At the DFT-PBEsol level, Nb substituting for W in D019 WIr3 (P63/mmc) (1 in 6) shows an electronic density of states near the Fermi level (within about 0.4 eV) of 0.517 states/eV per atom.